{"compound": "3-layer MoS2 with AbA BaB AbA stacking", "system": "site letters run upward through the stack, cations lowercase and anions uppercase", "method": "HSE06 on r2SCAN+rVV10 geometries", "remark": "not checked against measurements", "valence band maximum relative to the vacuum above (at Γ) [eV]": -5.848, "share of the valence band maximum on layer 1 from the bottom [%]": 21, "share of the valence band maximum on layer 2 from the bottom [%]": 58, "share of the valence band maximum on layer 3 from the bottom [%]": 21, "conduction band minimum relative to the vacuum above (at K) [eV]": -4.220, "share of the conduction band minimum on layer 1 from the bottom [%]": 0.00}
{"compound": "3-layer WS2 with AbA BcB AbA stacking", "system": "site letters run upward through the stack, cations lowercase and anions uppercase", "method": "DFT-LDA", "remark": "not checked against measurements", "valence band maximum relative to the vacuum above [eV]": -5.300, "conduction band minimum relative to the vacuum above [eV]": -4.194}
{"compound": "5-layer stack of WSe2 in AbA CaC BcB CaC AcA stacking", "system": "site letters run upward through the stack, cations lowercase and anions uppercase", "method": "HSE06 on r2SCAN+rVV10 geometries", "remark": "not checked against measurements", "valence band maximum relative to the vacuum above (at Γ) [eV]": -5.253, "share of the valence band maximum on layer 1 from the bottom [%]": 9, "share of the valence band maximum on layer 2 from the bottom [%]": 29, "share of the valence band maximum on layer 3 from the bottom [%]": 33, "share of the valence band maximum on layer 4 from the bottom [%]": 24, "share of the valence band maximum on layer 5 from the bottom [%]": 6}
{"compound": "4-layer MoSe2 with AbA BcB CbC AcA stacking", "system": "site letters run upward through the stack, cations lowercase and anions uppercase", "method": "rev-vdW-DF2 with spin-orbit coupling", "remark": "not checked against measurements", "valence band maximum relative to the vacuum above (at Γ) [eV]": -5.181, "share of the valence band maximum on layer 1 from the bottom [%]": 9, "share of the valence band maximum on layer 2 from the bottom [%]": 41, "share of the valence band maximum on layer 3 from the bottom [%]": 41, "share of the valence band maximum on layer 4 from the bottom [%]": 9, "conduction band minimum relative to the vacuum above (at 0.56 of the way from Γ to K) [eV]": -4.255}
{"compound": "bilayer van der Waals heterostructure of SnS2 on ZrS2 in the antiparallel AbC AcB configuration", "system": "stacking listed bottom to top, anions in uppercase, layers strained to a common in-plane lattice constant", "method": "rev-vdW-DF2 with spin-orbit coupling", "remark": "not checked against measurements", "valence band maximum relative to the vacuum above (at Γ) [eV]": -6.554, "share of the valence band maximum on layer 1 from the bottom [%]": 99, "share of the valence band maximum on layer 2 from the bottom [%]": 1, "conduction band minimum relative to the vacuum above (at M) [eV]": -5.459, "share of the conduction band minimum on layer 1 from the bottom [%]": 59, "share of the conduction band minimum on layer 2 from the bottom [%]": 41}
{"compound": "stack of α-In2Se3 (fourfold side down), α-In2Se3 (fourfold side down) and α-In2Se3 (fourfold side up) (bottom to top) in AbBcA BaAcB AcBbA stacking", "system": "site letters run upward through the stack, cations lowercase and anions uppercase", "method": "rev-vdW-DF2 with spin-orbit coupling", "remark": "not checked against measurements; rough, as the gap is nearly or fully closed", "valence band maximum relative to the vacuum above (at 0.38 of the way from Γ to K) [eV]": -5.164, "share of the valence band maximum on layer 1 from the bottom [%]": 0.00, "share of the valence band maximum on layer 2 from the bottom [%]": 57, "share of the valence band maximum on layer 3 from the bottom [%]": 43, "conduction band minimum relative to the vacuum above (at 0.04 of the way from Γ to K) [eV]": -5.210, "share of the conduction band minimum on layer 1 from the bottom [%]": 15}
{"compound": "bilayer of MoSSe (S-Mo-Se from the bottom) in AbA CaC stacking", "system": "site letters run upward through the stack, cations lowercase and anions uppercase", "method": "DFT-LDA", "remark": "not checked against measurements", "valence band maximum relative to the vacuum above [eV]": -4.701, "conduction band minimum relative to the vacuum above [eV]": -3.845}
{"compound": "α-In2Se3-structured In2S3 single layer", "system": "ε_xx = ε_yy = +4%, geometry optimized from a polar structure, bottom metal CN = 4, top metal CN = 6", "method": "r2SCAN meta-GGA", "remark": "not checked against measurements", "valence band maximum relative to the vacuum above [eV]": -7.372, "conduction band minimum relative to the vacuum above [eV]": -6.129}
{"compound": "AbA-BcB-stacked parallel H-MoTe2 bilayer", "system": "anion sites in capitals, lowest plane first, at a biaxial strain of +1%", "method": "rev-vdW-DF2", "remark": "not checked against measurements", "valence band maximum relative to the vacuum above [eV]": -5.016, "conduction band minimum relative to the vacuum above [eV]": -4.132}
{"compound": "MoSe2/Ga2Se3 heterobilayer with polar α-In2Se3-type Ga2Se3", "system": "30°-twisted 2×2-on-√3×√3 heterostructure, misfit strain in the polar layer, its octahedral side in contact, its dipole directed away from MoSe2", "method": "HSE06 on r2SCAN+rVV10 geometries", "remark": "not checked against measurements", "valence band maximum relative to the vacuum above (at K in the supercell's folded zone) [eV]": -5.734, "share of the valence band maximum on layer 1 from the bottom [%]": 0.00, "share of the valence band maximum on layer 2 from the bottom [%]": 100, "conduction band minimum relative to the vacuum above (at Γ in the supercell's folded zone) [eV]": -4.824, "share of the conduction band minimum on layer 1 from the bottom [%]": 96, "share of the conduction band minimum on layer 2 from the bottom [%]": 4}
{"compound": "5-layer stack of BN in Ab Ba Ab Ba Ab stacking", "system": "site letters run upward through the stack, cations lowercase and anions uppercase", "method": "r2SCAN+rVV10", "remark": "not checked against measurements", "valence band maximum relative to the vacuum above (at 0.93 of the way from Γ to K) [eV]": -6.082, "share of the valence band maximum on layer 1 from the bottom [%]": 13, "share of the valence band maximum on layer 2 from the bottom [%]": 24, "share of the valence band maximum on layer 3 from the bottom [%]": 26, "share of the valence band maximum on layer 4 from the bottom [%]": 24, "share of the valence band maximum on layer 5 from the bottom [%]": 13}
{"compound": "single-layer CuInP2S6 with the CuInP2S6 structure", "system": "+2% isotropic in-plane strain, structural relaxation from a polar state, polarization directed upward", "method": "PBEsol with spin-orbit coupling", "remark": "not checked against measurements", "valence band maximum relative to the vacuum above (at K) [eV]": -5.900, "conduction band minimum relative to the vacuum above (at Γ) [eV]": -4.366}
{"compound": "a bilayer of MoSSe (Se-Mo-S from the bottom) on MoSe2 in AbA BaB stacking", "system": "sites lettered from the bottom, anions in capitals, strained to a common lattice", "method": "r2SCAN+rVV10", "remark": "not checked against measurements", "valence band maximum relative to the vacuum above (at Γ) [eV]": -6.031, "share of the valence band maximum on layer 1 from the bottom [%]": 21, "share of the valence band maximum on layer 2 from the bottom [%]": 79, "conduction band minimum relative to the vacuum above (at K) [eV]": -4.721, "share of the conduction band minimum on layer 1 from the bottom [%]": 0.00, "share of the conduction band minimum on layer 2 from the bottom [%]": 100}
{"compound": "3-layer stack of MoSi2N4 in AbBcBbA BcCaCcB CbBaBbC stacking", "system": "site letters run upward through the stack, cations lowercase and anions uppercase", "method": "r2SCAN+rVV10", "remark": "not checked against measurements", "valence band maximum relative to the vacuum above (at Γ) [eV]": -5.324, "share of the valence band maximum on layer 1 from the bottom [%]": 87, "share of the valence band maximum on layer 2 from the bottom [%]": 12, "share of the valence band maximum on layer 3 from the bottom [%]": 1, "conduction band minimum relative to the vacuum above (at K) [eV]": -3.561, "share of the conduction band minimum on layer 1 from the bottom [%]": 0.00}
{"compound": "a stack of MoS2, WS2 and WS2 (bottom to top) in AbA BcB CaC stacking", "system": "sites lettered from the bottom, anions in capitals, strained to a common lattice", "method": "DFT-LDA", "remark": "not checked against measurements", "valence band maximum relative to the vacuum above [eV]": -5.435, "conduction band minimum relative to the vacuum above [eV]": -4.465}
{"compound": "bilayer WSe2 on monolayer MoSe2 with the bottom-to-top stacking sequence AbA/BaB/AcA", "system": "stacking listed bottom to top, anions in uppercase, layers strained to a common in-plane lattice constant", "method": "rev-vdW-DF2", "remark": "not checked against measurements", "valence band maximum relative to the vacuum above [eV]": -5.191, "conduction band minimum relative to the vacuum above [eV]": -4.142}
{"compound": "a parallel bilayer of ZrSe2 in AbC BcA stacking", "system": "sites lettered from the bottom, anions in capitals", "method": "HSE06 on r2SCAN+rVV10 geometries", "remark": "not checked against measurements", "valence band maximum relative to the vacuum above (at Γ) [eV]": -6.155, "share of the valence band maximum on layer 1 from the bottom [%]": 50, "share of the valence band maximum on layer 2 from the bottom [%]": 50, "conduction band minimum relative to the vacuum above (at M) [eV]": -5.103, "share of the conduction band minimum on layer 1 from the bottom [%]": 50, "share of the conduction band minimum on layer 2 from the bottom [%]": 50}
{"compound": "antiparallel bilayer of H-WTe2 on H-MoTe2 in AbA CbC stacking", "system": "stacking listed bottom to top, anions in uppercase, layers strained to a common in-plane lattice constant", "method": "DFT-LDA", "remark": "not checked against measurements", "valence band maximum relative to the vacuum above [eV]": -4.967, "conduction band minimum relative to the vacuum above [eV]": -3.939}
{"compound": "single-layer MoSe2 capped with one WSSe layer (Se-W-S, S outermost) in AbA-CbC stacking order", "system": "stacking listed bottom to top, anions in uppercase, layers strained to a common in-plane lattice constant", "method": "optB86b-vdW", "remark": "not checked against measurements", "valence band maximum relative to the vacuum above [eV]": -5.885, "conduction band minimum relative to the vacuum above [eV]": -4.658}
{"compound": "CuInP2S6-type monolayer of CuInP2Se6", "system": "relaxed from a polar start, dipole pointing up", "method": "r2SCAN meta-GGA", "remark": "not checked against measurements; another form is lower than the polar one", "valence band maximum relative to the vacuum above [eV]": -5.627, "conduction band minimum relative to the vacuum above [eV]": -4.234}
{"compound": "vertical stack of monolayer SnS2 (top) and polar monolayer CuInP2Se6 (bottom)", "system": "√3×√3 on 1×1, 30° twist, polar layer lattice-matched by strain, its polarization P directed toward SnS2, contact at its Cu-side surface", "method": "HSE06 on r2SCAN+rVV10 geometries", "remark": "not checked against measurements", "valence band maximum relative to the vacuum above (at Γ in the supercell's folded zone) [eV]": -6.043, "share of the valence band maximum on layer 1 from the bottom [%]": 100, "share of the valence band maximum on layer 2 from the bottom [%]": 0.00, "conduction band minimum relative to the vacuum above (at M in the supercell's folded zone) [eV]": -4.922, "share of the conduction band minimum on layer 1 from the bottom [%]": 3, "share of the conduction band minimum on layer 2 from the bottom [%]": 97}
{"compound": "single layer of SnS-type GeS", "system": "strained by -2% along zigzag and clamped along armchair, atoms relaxed from a polar structure", "method": "HSE06 on r2SCAN+rVV10 geometries", "remark": "not checked against measurements", "valence band maximum relative to the vacuum above (at Γ) [eV]": -5.546, "conduction band minimum relative to the vacuum above (at 0.78 of the way from Γ to Y) [eV]": -3.219}
{"compound": "bilayer van der Waals heterostructure of HfSe2 on ZrSe2 in the antiparallel AbC BaC configuration", "system": "stacking listed bottom to top, anions in uppercase, layers strained to a common in-plane lattice constant", "method": "HSE06 on r2SCAN+rVV10 geometries", "remark": "not checked against measurements", "valence band maximum relative to the vacuum above (at Γ) [eV]": -6.128, "share of the valence band maximum on layer 1 from the bottom [%]": 50, "share of the valence band maximum on layer 2 from the bottom [%]": 50, "conduction band minimum relative to the vacuum above (at M) [eV]": -5.056, "share of the conduction band minimum on layer 1 from the bottom [%]": 98, "share of the conduction band minimum on layer 2 from the bottom [%]": 2}
{"compound": "a 3-layer stack of GaSe in AbbA BccB CbbC stacking", "system": "sites lettered from the bottom, anions in capitals", "method": "DFT-LDA", "remark": "not checked against measurements", "valence band maximum relative to the vacuum above [eV]": -5.445, "conduction band minimum relative to the vacuum above [eV]": -4.108}
{"compound": "a parallel bilayer of SnS2 on GaSe in AbbA CaB stacking", "system": "sites lettered from the bottom, anions in capitals, strained to a common lattice", "method": "r2SCAN+rVV10", "remark": "not checked against measurements", "valence band maximum relative to the vacuum above (at 0.24 of the way from Γ to K) [eV]": -6.082, "share of the valence band maximum on layer 1 from the bottom [%]": 93, "share of the valence band maximum on layer 2 from the bottom [%]": 7, "conduction band minimum relative to the vacuum above (at M) [eV]": -5.275, "share of the conduction band minimum on layer 1 from the bottom [%]": 1, "share of the conduction band minimum on layer 2 from the bottom [%]": 99}
{"compound": "an antiparallel bilayer of PtS2 in AbC AcB stacking", "system": "sites lettered from the bottom, anions in capitals", "method": "optB86b-vdW", "remark": "not checked against measurements", "valence band maximum relative to the vacuum above [eV]": -5.934, "conduction band minimum relative to the vacuum above [eV]": -4.870}
{"compound": "a bilayer of WSSe (S-W-Se from the bottom) on MoSSe (S-Mo-Se from the bottom) in AbA CaC stacking", "system": "sites lettered from the bottom, anions in capitals, strained to a common lattice", "method": "rev-vdW-DF2 with spin-orbit coupling", "remark": "not checked against measurements", "valence band maximum relative to the vacuum above (at Γ) [eV]": -4.638, "share of the valence band maximum on layer 1 from the bottom [%]": 77, "share of the valence band maximum on layer 2 from the bottom [%]": 23, "conduction band minimum relative to the vacuum above (at 0.55 of the way from Γ to K) [eV]": -3.681, "share of the conduction band minimum on layer 1 from the bottom [%]": 12, "share of the conduction band minimum on layer 2 from the bottom [%]": 88}
{"compound": "single layer of NbOI2-type NbOBr2", "system": "at +4% strain along the halogen-bridged axis with the other axis held, relaxed from a polar start", "method": "r2SCAN meta-GGA", "remark": "not checked against measurements", "valence band maximum relative to the vacuum above [eV]": -5.862, "conduction band minimum relative to the vacuum above [eV]": -4.857}
{"compound": "AbbA BccB stacking configuration of a parallel InSe bilayer", "system": "anion sites in capitals, lowest plane first, at a biaxial strain of +2%", "method": "r2SCAN+rVV10", "remark": "not checked against measurements", "valence band maximum relative to the vacuum above (at 0.15 of the way from Γ to K) [eV]": -5.831, "share of the valence band maximum on layer 1 from the bottom [%]": 51, "share of the valence band maximum on layer 2 from the bottom [%]": 49, "conduction band minimum relative to the vacuum above (at Γ) [eV]": -4.662, "share of the conduction band minimum on layer 1 from the bottom [%]": 47, "share of the conduction band minimum on layer 2 from the bottom [%]": 53}
{"compound": "an SnS-type monolayer of SnTe", "system": "at -4% biaxial strain, relaxed from a polar start", "method": "r2SCAN meta-GGA", "remark": "not checked against measurements", "valence band maximum relative to the vacuum above [eV]": -3.604, "conduction band minimum relative to the vacuum above [eV]": -3.301}
{"compound": "MoS2/Ga2S3 heterobilayer with polar α-In2Se3-type Ga2S3", "system": "2×2/√3×√3 interface, twist θ = 30°, polar sheet strained to commensurability, its P toward MoS2, contact on its CN = 4 side", "method": "HSE06 on r2SCAN+rVV10 geometries", "remark": "not checked against measurements", "valence band maximum relative to the vacuum above (at 0.50 of the way from Γ to K in the supercell's folded zone) [eV]": -6.065, "share of the valence band maximum on layer 1 from the bottom [%]": 100, "share of the valence band maximum on layer 2 from the bottom [%]": 0.00, "conduction band minimum relative to the vacuum above (at K in the supercell's folded zone) [eV]": -4.211, "share of the conduction band minimum on layer 1 from the bottom [%]": 0.00, "share of the conduction band minimum on layer 2 from the bottom [%]": 100}
{"compound": "bilayer of GaSe-type In2SSe (Se-In-In-S from the bottom) on InSe in AbbA CbbC stacking", "system": "stacking listed bottom to top, anions in uppercase, layers strained to a common in-plane lattice constant", "method": "optB86b-vdW", "remark": "not checked against measurements", "valence band maximum relative to the vacuum above [eV]": -6.078, "conduction band minimum relative to the vacuum above [eV]": -5.023}